the gas-phase oxidative addition RhCl(CO)2 + HF → RhHClF(CO)2 by transition-state theory with Eckart tunneling on r²SCAN-D4//ωB97X-D3(BJ) (remark: the same calculation in ωB97M-V missed its lab check on rates; may be far slower at low pressure) -> log10 k_HPL at 100 °C (k in cm³/molecule/s) -17.2, log10 k_HPL at 200 °C (k in cm³/molecule/s) -16.3, log10 k_HPL at 300 °C (k in cm³/molecule/s) -15.7, log10 k_HPL at 400 °C (k in cm³/molecule/s) -15.2
SiC (P63mc), substitutional In on the Si site at the Si-core 90° Shockley partial in the basal plane, 4H polytype, Burgers vector 1/3⟨1-100⟩, line along ⟨11-20⟩, glide plane (0001), core structure: glide set, with the double-period reconstruction, one defect per 12.3 Å of line by DFT (r2SCAN) (remark: not checked against measurements) -> +1/-1 charge-state transition energy at the dislocation core, referenced to the bulk valence band edge 0.71 eV, bulk defect level (0/-1) above Ev 0.22 eV
amorphous In-Ga-Zn oxide (In:Ga:Zn = 1:4:1), O atom (bonded to 1 In, 2 Ga and 1 Zn; 3.62 Å from the defect) at an O vacancy holding one H (charge +1; as H on metal; the missing O was bonded to 2 Ga and 1 Zn; nearest metals Ga at 1.7 Å, Ga at 2.2 Å, Zn at 2.7 Å, Ga at 2.9 Å and Ga at 3.5 Å) by DFT (r2SCAN) (remark: such values missed their lab check; a learned potential made the glass) -> ¹⁷O quadrupole coupling C_Q (eQV_zz/h) 5.09 MHz, ηQ 0.73
amorphous Ga-Zn oxide (Ga:Zn = 1:5), O atom (bonded to 4 Zn; 3.35 Å from the defect) at an O vacancy holding one H (charge +1; as H on metal; the missing O was bonded to 4 Zn; nearest metals Zn at 1.6 Å, Zn at 2.0 Å, Zn at 2.1 Å, Zn at 2.9 Å and Zn at 3.5 Å) by LAK on r²SCAN geometries (remark: such values missed their lab check; a learned potential made the glass) -> ¹⁷O quadrupole coupling C_Q (eQV_zz/h) -1.68 MHz
monoclinic ZrO2 (P21/c), Mg on Zr's site next to Ta on Zr's site, charge 0, spin 1/2, about C1 symmetry, nucleus: Mg with 6 O at 2.08 to 2.24 Å, part of the defect, 2.18 Å from the atom with the most spin by PBEsol on HSE06 geometries (remark: this charge is never the stable one; the sign means little, as η is near 1) -> ²⁵Mg nuclear quadrupole coupling constant -4.03 MHz
rock salt MgO, complex of a titanium dopant on a magnesium site and a magnesium vacancy, charge +1, spin 1/2, about Cs symmetry, nucleus: O with 5 Mg at 2.01 to 2.05 Å, 3.05 Å from the atom with the most spin by PBEsol on HSE06 geometries (remark: HSE06, which gave the structure, may spread the hole too far) -> ¹⁷O isotropic hyperfine coupling constant -2.37 MHz, anisotropic part b of the ¹⁷O hyperfine interaction (A∥ = a_iso + 2b) -10.3 MHz, ¹⁷O CQ 0.96 MHz, site spin magnetisation (Voronoi-cell integration) 0.068 electrons
H interstitial near the Al2O3–Ge(001) interface, 0.7 Å into the amorphous Al2O3 from interface 1, the upper (001) face of Ge against Al2O3, bonded to 1 O at charge +1, bonded to 1 O at charge -1 by DFT (r2SCAN) (remark: one site in one model; includes a wider rearrangement of the stack; the H stays a proton, with its electrons on the stack's own atoms; its depth differs with its charge; the same calculation in HSE06 missed its lab check) -> effective electron correlation energy, U_eff, of the defect in charge state 0 -2.84 eV
C-type Y2O3, silicon dopant on an yttrium site, Y site, CN = 6 (O), d_avg = 2.28 Å, M = 0 μB (q = +1), 1 μB (q = 0) by hybrid DFT (HSE06) (remark: one charge is never the lowest (negative U); such values missed their lab check) -> ΔE_rel at q = +1, initial geometry q = 0 1.16 eV, Huang–Rhys factor S for relaxation in charge state +1 from the geometry of charge state 0 30, effective phonon frequency ħΩ for charge state +1 in the +1/0 configuration coordinate diagram 33 meV, ΔE_rel at q = 0, initial geometry q = +1 0.92 eV, Huang–Rhys factor S for relaxation in charge state 0 from the geometry of charge state +1 23, effective phonon frequency ħΩ for charge state 0 in the +1/0 configuration coordinate diagram 32 meV
CH3CH2I* dissociation to CH2CH2I* + H* on Cl/Ru(0001) with 5.9 Cl atoms/nm², supercell area of 1.02 nm² by harmonic transition-state theory on r²SCAN+rVV10//rev-vdW-DF2 (remark: the same calculation in rev-vdW-DF2 missed its lab check on clean surfaces' barriers; the barrier may be too high, as the path starts above the reactants' lowest state) -> log10(kf/s⁻¹) at 200 °C 1.7, log10(kf/s⁻¹) at 300 °C 3.5, log10(kf/s⁻¹) at 400 °C 4.8, log10 of the backward rate constant in site⁻¹ s⁻¹ at 300 °C and unit coverages 8.1
ZrN (Fm-3m), Rh on N's site, rich limits set by the pure elements or spontaneous vacancies, ignoring other compounds by optB86b-vdW on r²SCAN geometries (remark: not checked against measurements) -> heat of solution of bulk rhodium at the Zr-rich limit 2.39 eV, heat of solution of bulk rhodium at the N-rich limit 5.21 eV
the transition state of the gas-phase insertion SiH2Cl2 + GeH2 → GeH2ClSiH2Cl, singlet path by ωB97X-D3(BJ) -> r(Si–Cl) for the bond being broken 2.20 Å, Mayer bond order of the scissile silicon–chlorine bond 0.81, r_Si–Ge (forming bond) 2.62 Å, Si–Ge Mayer bond order (forming bond) 0.55, r_Ge–Cl (forming bond) 2.46 Å, Ge–Cl Mayer bond order (forming bond) 0.46
Ru replacing Cu at the coincident-site interface formed by Al-terminated θ-CuAl2(001) and O-terminated α-quartz SiO2(0001), 1 solute per 1.08 nm², 3:5 surface unit cell match, twist angle 15°, SiO2 strain 3.5% and -0.4% by DFT (r2SCAN) (remark: not checked against measurements; an idealized interface, with no sites tried inside the SiO2; the partner has distorted) -> E_seg at the most stable segregation site, relative to a substitutional site in bulk CuAl2 (negative if bound) -0.79 eV
the reaction Hf(cyclo[CCHCHCHCH])CpCl* → Hf(cyclo[CCHCHCHCH])Cl* + (Cp)* on Hf/N-terminated HfN(100) by r²SCAN+rVV10//rev-vdW-DF2 (remark: this method puts whole depositions too far uphill) -> ΔE_rxn (species adsorbed separately) 0.12 eV
interstitial hydrogen near the interfaces of Si3N4 with the two polar faces of GaN, 2.7 Å inside the amorphous Si3N4 from interface 1, where it meets the Ga face (0001) of GaN, charge +2 geometry bonded to 1 N, charge -1 geometry bonded to 1 Si by hybrid DFT (HSE06) (remark: one site in one model; shallow levels aren't counted; the defect moves or rebonds away from this site; its depth differs with its charge) -> thermodynamically stable charge state for EF at the GaN valence band maximum 1 e, stable charge q at the GaN conduction-band edge Fermi level position -1 e
alpha-Ge, substitutional molybdenum atom, at the measured lattice, charge 0, spin 1, about Td symmetry, nucleus: Ge with 3 Ge at 2.45 Å and 1 Mo at 2.49 Å, 2.49 Å from the atom with the most spin, mean of 4 alike by DD-PBE0 on HSE06 geometries -> site spin magnetisation (Voronoi-cell integration) 0.000 electrons
bare Rh(111), ordered monolayer of the thiol C11H25NS (R-SH → RS* + ½ H2, R = 11-aminoundecyl), 5.36 molecules per nm², 1 per cell by rev-vdW-DF2 (remark: this kind of calculation missed its lab check; such tilts were far too large) -> tail-group tilt (from surface normal) 3 degrees
Al2SbAs (P-4m2), Y on Al's site, an ordered alloy by DD-RSH-CAM -> only stable charge state 0.00 e
TiO2-terminated tetragonal SrTiO3(001), initially clean, with 0.8 HCl nm⁻² adsorbed, 1.21 nm² supercell by r²SCAN+rVV10 (remark: from a provisional projection) -> Cl-Ti ICOHP (avg.), added Cl attached to 1 Ti -4.50 eV, ICOBI_avg (Cl–Ti) for added Cl with 1 Cl–Ti bonds 0.90
rhombohedral LaAlO3 (R-3c), vacancy-mediated sulfur diffusion on the oxygen sublattice, path: the lowest for long-range travel, charge +2 by DFT (PBEsol) (remark: rough, as the host's stress is far from linear; a rival form or path lies close; an unconfirmed saddle; not checked against measurements) -> lowest eigenvalue of the saddle-point elastic dipole tensor relative to the orientation-averaged ground state (positive for lattice expansion) -12.8 eV, middle principal value of the elastic dipole difference between the transition state and the orientational average of the ground state, positive for expansion 7.2 eV, largest principal value of the saddle-point elastic dipole tensor relative to the orientationally averaged ground-state dipole tensor (positive for lattice expansion) 13.3 eV
ZnTe (F-43m), vanadium dopant on a zinc site by DD-RSH-CAM (remark: spin-orbit coupling matters here, and is left out; less sure for a partly filled d or f shell; this method missed its lab check) -> (+/0) charge transition level above the VBM 0.48 eV, donor ionization energy (+/0) 2.32 eV
gaseous LaCl2(OtBu)⁻, doublet, anion of: (tert-butoxo)dichlorolanthanum by ωB97X-D3(BJ) -> E_ZPE 3.448 eV
HCHO* dissociation to CH2* + O* on Cl/Ir(111) with 7.8 Cl atoms/nm², supercell area of 1.03 nm² by rev-vdW-DF2 (remark: not checked against measurements; the layer rearranges into a higher form than its reference, and a lower one may exist; an adsorbed state may be short-lived; the search may have missed a lower arrangement of the layer) -> ΔE_rxn (species adsorbed separately) 0.76 eV
LaCl3 (10-10) surface, reaction La* + 3 Cl* + HNMe2(g) → La vacancy + LaCl2(NMe2)(g) + HCl(g) at a top La atom (originally bonded to 8 Cl), 1.96 nm² supercell by HSE06-D3(BJ)//r²SCAN+rVV10 (remark: r2SCAN+rVV10 missed its lab check on which materials etch) -> net reaction energy per atom removed 6.35 eV
a-GaZnO (Ga:Zn = 2:1), Ga atom (with a share of the trapped electrons; neighbours O at 1.89, 1.94 and 1.99 Å; nearest metal Ga at 2.44 Å; 3.18 Å from the defect) at interstitial H (charge -1; as a hydroxyl; nearest metals Ga at 2.4 Å, Zn at 2.5 Å, Zn at 2.7 Å, Ga at 3.2 Å and Ga at 3.2 Å) by DFT (r2SCAN) (remark: a learned potential made the glass; metals trap two of the electrons) -> gain ΔNs in sphere-integrated s-state occupation, referenced to the same atom in the defect-free system 0.15